Relaxed structures from a DFT study of In on P's site near the interface of pseudomorphic In0.5Ga0.5As on InP(001)

They can include metastable forms and reference structures, such as a clean host or a free molecule. Learned potentials proposed many of the starting structures, and made any amorphous part.

A periodic cell (As112Ga48In145P79, charge +1, net moment 1 μB), relaxed in HSE06:
384
Lattice="11.8138 11.8138 0 -11.8138 11.8138 0 0 0 35.5036" pbc="T T T"
As -1.535 1.566 0.75
As 1.536 4.335 0.748
As 4.372 7.472 0.749
As -7.44 13.379 0.748
As -4.371 16.148 0.75
As -7.439 7.471 0.754
As -1.534 7.472 0.75
As -4.369 10.241 0.752
As 1.536 10.242 0.751
As 7.441 10.242 0.75
As -1.533 13.378 0.753
As 4.372 13.379 0.753
As 1.536 16.146 0.756
As 7.443 16.149 0.752
As -1.535 19.285 0.751
As 1.537 22.055 0.75
Ga -2.952 2.952 2.234
Ga 2.955 2.953 2.23
In -5.904 5.904 2.186
In 0.002 5.905 2.182
Ga -8.859 8.859 2.234
Ga -2.951 8.858 2.235
Ga 2.955 8.858 2.233
Ga 8.86 8.859 2.232
In -11.812 11.812 2.181
In -5.905 11.812 2.182
In 0.002 11.811 2.185
In 5.908 11.811 2.184
Ga -2.952 14.766 2.233
Ga 2.955 14.764 2.238
In -5.906 17.719 2.18
In 0.001 17.719 2.184
As -1.597 4.455 3.674
As 4.308 4.456 3.672
As -4.309 7.361 3.675
As 1.597 7.361 3.674
As -7.504 10.363 3.673
As -1.597 10.361 3.676
As 4.308 10.361 3.675
As 10.215 10.362 3.672
As -10.217 13.27 3.67
As -4.31 13.268 3.674
As 1.596 13.267 3.677
As 7.504 13.268 3.674
As -1.599 16.268 3.675
As 4.309 16.268 3.677
As -4.312 19.175 3.672
As 1.597 19.175 3.674
In 0.001 2.956 5.116
In -5.906 8.864 5.117
In 0.001 8.862 5.119
In 5.906 8.862 5.118
In -5.908 14.771 5.115
In -0.001 14.77 5.119
In 5.908 14.769 5.12
In -0.001 20.677 5.115
Ga -2.952 5.91 5.161
Ga 2.953 5.91 5.16
Ga -8.86 11.82 5.156
Ga -2.954 11.817 5.161
Ga 2.953 11.816 5.163
Ga 8.86 11.816 5.16
Ga -2.956 17.724 5.158
Ga 2.953 17.725 5.161
As -4.323 4.428 6.607
As 1.582 4.428 6.607
As -1.586 7.397 6.609
As 4.32 7.397 6.608
As -10.233 10.339 6.601
As -4.325 10.335 6.608
As 1.582 10.334 6.609
As 7.489 10.334 6.606
As -7.495 13.306 6.605
As -1.588 13.305 6.609
As 4.32 13.304 6.609
As 10.229 13.304 6.606
As -4.327 16.242 6.605
As 1.581 16.242 6.608
As -1.589 19.212 6.604
As 4.32 19.214 6.607
In 0 0.008 8.071
Ga -2.953 2.961 8.072
Ga 2.952 2.961 8.073
In -5.908 5.915 8.07
In -0.001 5.913 8.073
In 5.904 5.913 8.073
Ga -8.864 8.875 8.067
Ga -2.956 8.868 8.074
Ga 2.952 8.867 8.075
Ga 8.858 8.867 8.072
In -5.911 11.823 8.07
In -0.003 11.821 8.073
In 5.906 11.819 8.073
Ga -2.959 14.776 8.072
Ga 2.951 14.776 8.074
In -0.007 17.729 8.069
As -1.594 4.439 9.542
As 4.31 4.44 9.544
As -4.319 7.393 9.542
As 1.588 7.392 9.543
As -1.597 10.349 9.543
As 4.312 10.346 9.543
As 10.22 10.346 9.538
As -7.505 10.352 9.54
As -10.225 13.3 9.542
As -4.324 13.303 9.54
As 1.587 13.301 9.541
As 7.498 13.299 9.538
As -1.6 16.256 9.54
As 4.312 16.257 9.539
As -4.32 19.206 9.541
As 1.581 19.218 9.528
In -0.001 2.964 11.007
Ga -2.957 5.917 11.005
Ga 2.95 5.918 11.009
In -5.913 8.875 11.001
In -0.003 8.872 11.005
In 5.904 8.87 11.007
Ga -8.864 11.828 11.01
Ga -2.962 11.829 11.003
Ga 2.952 11.828 11.005
Ga 8.86 11.823 11.002
In -5.913 14.778 11.01
In -0.008 14.78 11.002
In 5.907 14.778 10.999
Ga -2.961 17.731 11.009
Ga 2.943 17.746 10.987
In -0.005 20.687 11.008
As -4.325 4.448 12.475
As 1.58 4.45 12.48
As -1.591 7.39 12.476
As 4.319 7.388 12.479
As -10.234 10.359 12.479
As -4.335 10.364 12.471
As 1.579 10.361 12.474
As 7.492 10.356 12.471
As -7.499 13.3 12.485
As -1.597 13.301 12.473
As 4.321 13.301 12.471
As 10.228 13.292 12.474
As -4.333 16.265 12.482
As 1.571 16.288 12.453
As -1.591 19.203 12.476
As 4.306 19.21 12.463
Ga -2.956 2.959 13.917
Ga 2.947 2.974 13.933
Ga -8.869 8.873 13.925
Ga -2.966 8.879 13.909
Ga 2.954 8.883 13.916
Ga 8.857 8.874 13.921
Ga -2.963 14.783 13.926
Ga 2.949 14.816 13.883
In 5.884 17.732 13.938
In -0.006 0.012 13.966
In -0.007 5.92 13.96
In 5.898 5.92 13.972
In -5.916 11.827 13.968
In -0.01 11.833 13.952
In 5.912 11.83 13.952
In -0.01 17.736 13.966
As -1.601 4.417 15.41
As 4.299 4.427 15.433
As -4.346 7.429 15.379
As 1.595 7.423 15.404
As -7.515 10.329 15.417
As -1.613 10.333 15.401
As 4.312 10.338 15.403
As 10.217 10.321 15.414
As -10.217 13.325 15.42
As -4.323 13.33 15.417
As 7.505 13.325 15.412
As 1.58 13.385 15.354
As -1.613 16.241 15.416
As 4.303 16.239 15.402
As -4.315 19.235 15.413
As 1.59 19.232 15.414
Ga -3.008 5.913 16.797
Ga 8.861 11.82 16.848
Ga 2.966 11.919 16.76
Ga 2.947 17.732 16.85
In -0.008 2.959 16.906
Ga 2.954 5.953 16.862
In -5.923 8.87 16.902
In 0.003 8.886 16.874
In 5.906 8.882 16.902
Ga -8.869 11.822 16.867
Ga -2.963 11.829 16.851
In -5.916 14.78 16.916
In -0.009 14.792 16.898
In 5.904 14.787 16.889
Ga -2.968 17.737 16.863
In -0.006 20.68 16.911
As 1.499 10.585 18.198
As -4.374 4.531 18.336
As -1.603 7.328 18.263
As -10.284 10.432 18.349
As -4.386 10.443 18.337
As 7.448 10.438 18.341
As -1.56 13.231 18.335
As 4.376 13.221 18.327
As 10.28 13.198 18.345
As 1.529 16.35 18.34
As -1.541 19.113 18.348
As 4.364 19.113 18.342
As 1.557 4.53 18.362
As 4.354 7.335 18.369
As -7.453 13.213 18.352
As -4.401 16.364 18.353
In 2.966 9.144 19.737
In -0.261 5.748 19.796
In -3 8.846 19.884
In 8.854 8.863 19.906
In -5.922 11.816 19.949
In 5.93 11.848 19.93
In 0.013 11.875 19.916
In 8.818 14.73 19.886
In -8.851 14.763 19.946
In -2.97 14.796 19.899
In 2.958 14.786 19.885
In -0.005 17.728 19.95
In 5.892 17.717 19.937
In 2.947 20.675 19.905
In 5.879 5.92 19.979
In 11.808 11.808 19.956
In 1.626 7.308 21.25
P -1.483 10.339 21.34
P 1.471 1.482 21.415
P -1.528 4.335 21.438
P -4.452 7.4 21.401
P 7.378 7.403 21.409
P -7.38 10.313 21.406
P 4.477 10.36 21.392
P -4.43 13.305 21.391
P 1.475 13.333 21.398
P 7.373 13.309 21.422
P -7.348 16.188 21.445
P -1.474 16.227 21.404
P 4.435 16.225 21.405
P 1.468 19.22 21.406
P -1.475 22.125 21.408
In -2.992 5.888 22.847
In 2.98 11.845 22.827
In 0.008 2.912 22.927
In 5.891 8.836 22.898
In -5.917 8.858 22.904
In -8.858 11.801 22.878
In -2.969 11.832 22.864
In 8.852 11.794 22.871
In -5.879 14.734 22.925
In -0.001 14.779 22.899
In 5.9 14.77 22.904
In -2.954 17.718 22.871
In 2.95 17.722 22.861
In -0.003 20.67 22.904
In 2.976 5.752 23.038
In -0.256 9.12 23.137
P -4.428 4.429 24.369
P -1.476 7.314 24.367
P 4.468 7.331 24.398
P -10.332 10.333 24.363
P -4.405 10.323 24.351
P 1.545 10.342 24.363
P 7.375 10.323 24.355
P -7.37 13.251 24.371
P -1.464 13.268 24.351
P 4.426 13.282 24.364
P 10.322 13.256 24.369
P -4.405 16.232 24.368
P 1.483 16.251 24.357
P -1.482 19.185 24.36
P 4.424 19.184 24.358
P 1.481 4.307 24.468
In -5.889 11.787 25.844
In 5.909 11.801 25.832
In 8.86 14.75 25.838
In -2.937 14.751 25.842
In 2.956 14.771 25.831
In 0.001 17.718 25.835
In 5.899 17.712 25.836
In -2.957 20.663 25.836
In 2.953 20.665 25.838
In -0.001 23.605 25.846
In 0.036 5.859 25.874
In -2.964 8.843 25.858
In 2.99 8.803 25.857
In 0.012 11.823 25.854
In -8.832 14.675 25.913
In -5.864 17.693 25.875
P -1.48 4.409 27.318
P -4.429 7.359 27.314
P 1.486 7.364 27.323
P -7.372 10.316 27.311
P -1.458 10.318 27.3
P 4.437 10.324 27.307
P -4.416 13.271 27.308
P 1.494 13.285 27.312
P 7.38 13.277 27.307
P -7.363 16.215 27.323
P -1.463 16.232 27.309
P 4.432 16.237 27.31
P -4.406 19.185 27.332
P 1.478 19.188 27.309
P -1.48 22.133 27.312
P -10.342 13.229 27.354
In 0.004 2.931 28.794
In -2.949 5.888 28.796
In 2.971 5.879 28.795
In -5.901 8.847 28.791
In 0.009 8.845 28.793
In 5.916 8.847 28.787
In -8.849 11.771 28.814
In -2.942 11.799 28.785
In 2.964 11.798 28.789
In 8.861 11.802 28.785
In -5.888 14.744 28.797
In 0.006 14.759 28.788
In 5.908 14.756 28.782
In -2.933 17.704 28.799
In 2.954 17.714 28.786
In 0.001 20.661 28.786
P 1.486 4.406 30.257
P -1.477 7.378 30.256
P 4.432 7.379 30.256
P -4.414 10.316 30.253
P 1.488 10.319 30.256
P 7.391 10.321 30.257
P -7.379 13.278 30.261
P -1.473 13.284 30.253
P 4.429 13.288 30.255
P 10.329 13.283 30.26
P -4.412 16.221 30.261
P 1.489 16.227 30.256
P 7.388 16.223 30.258
P -1.471 19.193 30.265
P 4.43 19.191 30.257
P 1.482 22.114 30.272
In 0.007 5.894 31.712
In 2.96 8.848 31.749
In -5.896 11.799 31.716
In 0.007 11.803 31.713
In 5.911 11.805 31.712
In -8.853 14.751 31.749
In 2.959 14.757 31.75
In -5.898 17.708 31.711
In 0.009 17.709 31.718
In 5.91 17.709 31.715
In -2.95 20.664 31.749
In 0.003 23.615 31.713
In -2.947 8.849 31.752
In -2.943 14.753 31.753
In 8.862 14.755 31.751
In 2.959 20.654 31.76
P -1.469 4.443 33.2
P 4.44 4.442 33.199
P -4.433 7.353 33.202
P 1.474 7.354 33.2
P -7.372 10.347 33.203
P -1.466 10.35 33.202
P 10.344 10.349 33.204
P 4.438 10.351 33.2
P -10.34 13.259 33.201
P -4.429 13.258 33.204
P 1.475 13.261 33.202
P 7.378 13.261 33.204
P -1.465 16.255 33.204
P 4.438 16.256 33.204
P -4.433 19.168 33.201
P 1.476 19.161 33.212
In 0.003 2.946 34.651
In -2.949 5.9 34.701
In 2.958 5.899 34.698
In -5.902 8.852 34.656
In 0.005 8.853 34.654
In 5.91 8.854 34.652
In -8.855 11.806 34.699
In -2.947 11.806 34.703
In 2.958 11.807 34.702
In 8.863 11.807 34.702
In -5.902 14.76 34.651
In 0.005 14.759 34.656
In 5.91 14.76 34.656
In -2.949 17.714 34.7
In 2.959 17.71 34.709
In 0.003 20.667 34.655

A periodic cell (As112Ga48In145P79), relaxed in HSE06:
384
Lattice="11.8138 11.8138 0 -11.8138 11.8138 0 0 0 35.5036" pbc="T T T"
As -1.538 1.564 0.746
As 1.534 4.334 0.745
As -1.536 7.47 0.748
As 4.369 7.47 0.747
As -4.371 10.239 0.75
As 7.438 10.239 0.749
As -7.442 13.378 0.745
As -4.373 16.146 0.749
As 7.44 16.146 0.748
As 1.533 22.052 0.745
As -7.441 7.468 0.751
As 1.533 10.239 0.75
As -1.535 13.375 0.752
As 4.368 13.375 0.752
As 1.534 16.142 0.755
As -1.538 19.282 0.75
Ga -2.953 2.952 2.231
Ga 2.954 2.953 2.227
In -5.905 5.904 2.185
In 0.002 5.905 2.18
In 5.907 5.905 2.179
Ga -8.86 8.859 2.23
Ga -2.951 8.858 2.232
Ga 2.954 8.858 2.232
Ga 8.859 8.858 2.232
In -11.813 11.811 2.177
In -5.905 11.813 2.179
In 0.002 11.811 2.186
In 5.907 11.811 2.184
Ga -2.953 14.765 2.232
Ga 2.954 14.763 2.238
In 0 17.718 2.183
As -1.598 4.456 3.672
As 4.307 4.456 3.671
As -4.309 7.362 3.674
As 1.595 7.362 3.674
As -7.505 10.364 3.671
As -1.598 10.362 3.676
As 4.307 10.362 3.676
As 10.215 10.363 3.672
As -10.218 13.27 3.668
As -4.311 13.269 3.674
As 1.595 13.268 3.68
As 7.503 13.269 3.674
As -1.599 16.269 3.676
As 4.309 16.269 3.678
As -4.313 19.176 3.673
As 1.596 19.176 3.674
In 0.002 2.96 5.115
In -5.905 8.868 5.116
In 0.001 8.865 5.121
In 5.907 8.865 5.121
In -5.907 14.774 5.117
In 0 14.773 5.123
In 5.909 14.772 5.122
In 0 20.681 5.117
Ga -2.951 5.913 5.161
Ga 2.954 5.912 5.161
Ga -8.86 11.823 5.155
Ga -2.954 11.819 5.162
Ga 2.954 11.818 5.166
Ga 8.861 11.82 5.161
Ga -2.956 17.726 5.16
Ga 2.953 17.728 5.163
As -4.322 4.432 6.608
As 1.582 4.432 6.608
As -1.586 7.401 6.61
As 4.32 7.4 6.61
As -10.231 10.344 6.602
As -4.326 10.339 6.61
As 1.582 10.337 6.612
As 7.49 10.339 6.609
As -7.495 13.31 6.606
As -1.588 13.307 6.611
As 4.322 13.307 6.612
As 10.23 13.309 6.605
As -4.327 16.246 6.608
As 1.581 16.248 6.613
As -1.589 19.216 6.606
As 4.323 19.218 6.606
In 0.004 0.017 8.073
Ga -2.949 2.968 8.075
Ga 2.953 2.968 8.077
In -5.905 5.922 8.073
In 0.002 5.92 8.077
In 5.906 5.918 8.078
Ga -8.859 8.882 8.069
Ga -2.954 8.873 8.078
Ga 2.954 8.871 8.08
Ga 8.86 8.873 8.077
In -5.91 11.829 8.075
In -0.001 11.825 8.078
In 5.909 11.825 8.079
Ga -2.958 14.78 8.077
Ga 2.954 14.781 8.079
In -0.005 17.737 8.077
As -1.592 4.448 9.546
As 4.311 4.447 9.547
As -4.318 7.4 9.546
As 1.59 7.399 9.548
As -7.505 10.361 9.545
As -1.596 10.353 9.547
As 4.316 10.351 9.547
As 10.224 10.357 9.539
As -10.224 13.311 9.546
As -4.325 13.31 9.545
As 1.59 13.306 9.545
As 7.503 13.308 9.541
As -1.599 16.259 9.544
As 4.317 16.264 9.542
As -4.317 19.213 9.544
As 1.587 19.228 9.531
In 0.004 2.979 11.016
Ga -2.953 5.927 11.014
Ga 2.953 5.927 11.018
In -5.911 8.884 11.008
In 0 8.88 11.015
In 5.91 8.877 11.016
Ga -8.862 11.842 11.019
Ga -2.961 11.835 11.009
Ga 2.955 11.833 11.012
Ga 8.868 11.836 11.008
In -5.913 14.788 11.02
In -0.005 14.784 11.009
In 5.916 14.79 11.007
Ga -2.958 17.739 11.014
Ga 2.946 17.753 10.991
In 0.009 20.709 11.01
As -4.318 4.46 12.485
As 1.582 4.466 12.491
As -1.587 7.4 12.483
As 4.324 7.396 12.486
As -10.239 10.389 12.494
As -4.334 10.373 12.478
As 1.584 10.367 12.482
As 7.503 10.367 12.473
As -7.504 13.316 12.496
As -1.594 13.305 12.477
As 4.329 13.309 12.47
As 10.234 13.309 12.482
As -4.334 16.277 12.488
As 1.579 16.289 12.455
As -1.569 19.209 12.463
As 4.303 19.223 12.466
Ga -2.943 2.977 13.936
In -5.932 5.93 13.942
Ga -8.875 8.89 13.928
Ga -2.963 8.889 13.921
Ga 2.962 8.891 13.931
Ga -2.962 14.79 13.928
Ga 2.953 14.813 13.891
Ga -2.925 20.699 13.905
In 0.007 0.059 13.999
Ga 2.949 2.994 13.954
In 0 5.94 13.98
In 5.898 5.931 13.992
In -5.918 11.839 13.974
In -0.009 11.836 13.964
In 5.921 11.843 13.956
In 0 17.741 13.967
As -1.594 4.442 15.433
As -4.356 7.444 15.382
As 1.602 7.438 15.423
As -1.606 10.335 15.415
As 4.33 10.347 15.403
As 10.233 10.338 15.412
As -7.533 10.353 15.417
As -4.324 13.342 15.418
As 7.514 13.339 15.416
As 1.593 13.375 15.363
As -1.597 16.239 15.411
As 4.305 16.244 15.403
As -4.267 19.24 15.384
As 1.594 19.24 15.416
As 1.581 1.58 15.471
As 4.289 4.447 15.457
Ga -3.017 5.933 16.81
Ga 2.962 11.896 16.785
Ga 2.963 5.987 16.91
In -5.946 8.883 16.897
In 0.016 8.902 16.91
In 5.978 8.904 16.859
Ga -2.967 11.837 16.851
Ga 8.891 11.848 16.852
Ga -8.877 11.856 16.877
In -5.913 14.796 16.924
In -0.003 14.782 16.899
In 5.903 14.792 16.897
Ga -2.947 17.736 16.858
Ga 2.946 17.732 16.855
In 0.002 20.693 16.915
In 0.023 3.077 17.004
As -4.381 4.541 18.339
As -1.636 7.359 18.266
As 4.468 7.354 18.299
As -4.433 10.477 18.318
As 1.564 10.53 18.25
As 7.484 10.461 18.334
As -1.539 13.212 18.333
As 4.385 13.216 18.328
As 1.533 16.341 18.341
As -4.368 16.359 18.349
As -1.528 19.117 18.346
As 4.358 19.117 18.344
As -10.284 10.45 18.354
As 10.301 13.237 18.352
As -7.479 13.257 18.362
As 1.512 4.714 18.515
In 3.076 9.042 19.764
In -8.871 8.87 19.907
In -3.046 8.889 19.863
In 8.867 8.87 19.905
In 0.021 11.824 19.913
In 5.958 11.86 19.93
In 8.817 14.748 19.894
In -2.952 14.777 19.895
In 2.953 14.763 19.89
In 0 17.723 19.95
In 5.884 17.719 19.947
In -0.001 0.019 19.965
In 2.945 3.015 19.955
In 5.904 5.922 19.965
In -0.362 5.964 20.025
In -5.948 11.848 19.952
In 1.686 7.382 21.323
P -1.545 10.357 21.326
P 1.474 1.509 21.419
P -4.459 7.401 21.404
P 7.399 7.403 21.407
P -7.388 10.322 21.408
P 4.533 10.371 21.379
P -4.422 13.299 21.389
P 1.474 13.3 21.393
P 7.384 13.32 21.427
P -7.286 16.168 21.439
P -1.464 16.216 21.402
P 4.423 16.214 21.403
P 1.468 19.219 21.406
P -1.466 22.136 21.41
P -1.575 4.33 21.48
In 2.949 11.759 22.815
In 0.017 2.942 22.94
In -3.052 5.858 22.894
In -0.314 8.823 22.877
In 5.913 8.841 22.896
In -5.926 8.857 22.901
In -8.861 11.817 22.877
In -2.977 11.817 22.862
In 8.861 11.806 22.875
In -5.853 14.723 22.925
In 5.863 14.734 22.904
In 0.002 14.751 22.889
In -2.944 17.71 22.867
In 2.943 17.712 22.862
In 0 20.674 22.904
In 3.062 5.785 22.979
P 1.458 10.183 24.22
P -1.462 13.244 24.344
P 4.388 13.231 24.349
P 1.517 4.353 24.433
P -1.567 7.284 24.414
P 4.52 7.325 24.412
P -10.333 10.34 24.363
P -4.424 10.322 24.357
P 7.395 10.326 24.359
P -7.37 13.261 24.373
P 10.33 13.268 24.374
P -4.383 16.221 24.374
P 1.479 16.233 24.352
P 7.324 16.204 24.391
P -1.475 19.182 24.359
P 4.413 19.181 24.358
In 0.023 5.852 25.843
In 2.962 8.79 25.791
In 0.018 11.717 25.761
In -5.901 11.787 25.843
In 5.898 11.785 25.823
In -2.921 14.731 25.838
In 2.939 14.732 25.821
In 8.846 14.741 25.84
In 0.003 17.706 25.829
In 5.867 17.7 25.849
In -2.947 20.66 25.836
In 2.947 20.665 25.836
In -0.002 23.612 25.847
In -2.999 8.832 25.866
In -8.843 14.698 25.893
In -5.837 17.687 25.882
P -1.485 4.402 27.312
P -4.463 7.348 27.329
P 1.48 7.353 27.301
P -7.381 10.314 27.315
P -1.468 10.299 27.288
P 4.414 10.298 27.278
P -10.339 13.24 27.349
P 1.465 13.22 27.263
P -4.417 13.265 27.306
P 7.366 13.262 27.306
P -7.357 16.214 27.32
P -1.457 16.219 27.308
P 4.403 16.21 27.311
P -4.386 19.181 27.342
P 1.474 19.182 27.307
P -1.474 22.133 27.315
In -0.004 2.929 28.787
In -2.958 5.88 28.785
In 2.965 5.878 28.776
In -5.921 8.838 28.798
In 0.004 8.829 28.773
In 5.903 8.839 28.766
In -8.854 11.776 28.808
In -2.94 11.786 28.771
In 2.954 11.778 28.762
In 8.853 11.794 28.78
In -5.889 14.739 28.79
In 0.01 14.716 28.757
In 5.897 14.744 28.777
In -2.922 17.694 28.801
In 2.94 17.698 28.784
In 0.002 20.656 28.785
P 1.483 4.404 30.25
P -1.483 7.369 30.249
P 4.427 7.371 30.248
P -4.419 10.31 30.249
P 1.481 10.305 30.245
P 7.38 10.31 30.248
P -1.476 13.271 30.248
P 4.415 13.269 30.243
P 1.476 16.199 30.244
P -7.379 13.275 30.26
P 10.323 13.277 30.257
P -4.411 16.215 30.259
P 7.379 16.213 30.253
P -1.466 19.187 30.269
P 4.412 19.179 30.262
P 1.481 22.114 30.271
In 0.002 5.889 31.703
In -2.95 8.842 31.742
In 2.956 8.842 31.738
In -5.897 11.794 31.71
In 0.006 11.791 31.704
In 5.903 11.796 31.702
In -2.943 14.744 31.745
In 2.954 14.744 31.74
In 8.855 14.75 31.745
In -8.856 14.751 31.741
In -5.901 17.705 31.702
In 0.009 17.692 31.71
In 5.904 17.701 31.709
In -2.956 20.659 31.74
In -0.003 23.612 31.709
In 2.951 20.649 31.76
P -1.473 4.439 33.196
P 4.438 4.439 33.195
P -4.437 7.347 33.197
P 1.47 7.349 33.196
P -7.374 10.343 33.201
P -1.47 10.343 33.198
P 4.433 10.344 33.197
P 10.338 10.344 33.2
P -10.343 13.257 33.197
P -4.43 13.254 33.202
P 1.47 13.252 33.199
P 7.371 13.254 33.199
P -1.468 16.247 33.203
P 4.432 16.246 33.199
P -4.436 19.163 33.199
P 1.47 19.151 33.21
In 0.001 2.944 34.647
In 0.003 8.849 34.649
In 5.907 8.85 34.648
In -5.903 14.758 34.646
In -0.002 20.661 34.649
In -2.952 5.897 34.696
In 2.956 5.897 34.693
In -5.903 8.848 34.652
In -8.858 11.804 34.694
In -2.947 11.801 34.699
In 2.955 11.802 34.698
In 8.858 11.804 34.696
In 0.004 14.753 34.653
In 5.906 14.755 34.652
In -2.951 17.71 34.695
In 2.958 17.704 34.704
